DFT results

We ran DFT-r2SCAN on hexagonal strontium indium nitride (Sr3InN3) (P6_3/m) and found that its me* is 0.23 mₑ.